Computed values

| formula | case | theory | remark | bare-substrate work function [eV] |
|---|---|---|---|---|
| bare Pt(111) | ordered monolayer of the amine C18H39N (R-NH2 → RNH2*, R = octadecyl), 3.75 molecules per nm², 1 per cell | optB88-vdW on rev-vdW-DF2 geometries | not checked against measurements; noisy by about 0.05 eV | 6.00 |
| clean palladium (111) surface | ordered monolayer of the phosphonic acid C18H39O3P (R-PO(OH)2 → RPO3H* + ½ H2, R = octadecyl), Γ = 4.36 molecules nm⁻², 2/cell | optB88-vdW on rev-vdW-DF2 geometries | not checked against measurements; r2SCAN+rVV10's magnetism here may be an artefact; noisy by about 0.05 eV | 5.58 |
| bare ZrN(100) | ordered monolayer of the carboxylic acid C19H38O2 (R-COOH → RCOO* + ½ H2, R = octadecyl), 3.82 molecules per nm², 2 per cell | optB88-vdW on rev-vdW-DF2 geometries | not checked against measurements; noisy by about 0.05 eV | 2.70 |
| bare RuAl(110) surface | ordered monolayer of the phosphonic acid C18H39O3P (R-PO(OH)2 → RPO3H* + ½ H2, R = octadecyl), Γ = 3.19 molecules nm⁻², 2/cell | optB88-vdW on rev-vdW-DF2 geometries | not checked against measurements; r2SCAN+rVV10's magnetism here may be an artefact; noisy by about 0.05 eV | 4.92 |
| clean iridium (111) surface | ordered monolayer of the carboxylic acid C13H23F3O2 (R-COOH → RCOO* + ½ H2, R = 12,12,12-trifluorododecyl), Γ = 4.49 molecules nm⁻², 2/cell | r²SCAN+rVV10 on rev-vdW-DF2 geometries | not checked against measurements | 5.64 |
| bare Al(111) | ordered monolayer of the carboxylic acid C9H18O2 (R-COOH → RCOO* + ½ H2, R = octyl), 4.84 molecules per nm², 1 per cell | rev-vdW-DF2 | not checked against measurements | 4.30 |
| clean silver (111) surface | ordered monolayer of the carboxylic acid C8H8O2 (R-COOH → RCOO* + ½ H2, R = benzyl), Γ = 3.97 molecules nm⁻², 2/cell | optB88-vdW on rev-vdW-DF2 geometries | not checked against measurements; noisy by about 0.05 eV | 4.80 |
| clean gold (111) surface | ordered monolayer of the carboxylic acid C13H10O2 (R-COOH → RCOO* + ½ H2, R = biphenyl-4-yl), Γ = 3.92 molecules nm⁻², 2/cell | optB88-vdW on rev-vdW-DF2 geometries | not checked against measurements; noisy by about 0.05 eV; without the herringbone reconstruction | 5.51 |
| bare Cu(110) | ordered monolayer of the carboxylic acid C11H5F17O2 (R-COOH → RCOO* + ½ H2, R = 1H,1H,2H,2H-perfluorodecyl), 3.19 molecules per nm², 2 per cell | BEEF-vdW on rev-vdW-DF2 geometries | not checked against measurements | 4.66 |
| bare W(110) | ordered monolayer of the carboxylic acid C12H25NO2 (R-COOH → RCOO* + ½ H2, R = 11-aminoundecyl), 3.54 molecules per nm², 1 per cell | r²SCAN+rVV10 on rev-vdW-DF2 geometries | not checked against measurements | 5.02 |
| clean rhodium (111) surface | ordered monolayer of the alcohol C10H5F17O (R-OH → RO* + ½ H2, R = 1H,1H,2H,2H-perfluorodecyl), Γ = 2.68 molecules nm⁻², 1/cell | optB88-vdW on rev-vdW-DF2 geometries | not checked against measurements; noisy by about 0.05 eV | 5.46 |
| bare TiN(100) | ordered monolayer of the alcohol C8H18O (R-OH → RO* + ½ H2, R = octyl), 3.74 molecules per nm², 1 per cell | optB88-vdW on rev-vdW-DF2 geometries | not checked against measurements; noisy by about 0.05 eV | 3.20 |
| clean titanium (0001) surface | ordered monolayer of the carboxylic acid C9H18O2 (R-COOH → RCOO* + ½ H2, R = octyl), Γ = 4.49 molecules nm⁻², 1/cell | rev-vdW-DF2 | not checked against measurements; r2SCAN+rVV10's magnetism here may be an artefact | 4.58 |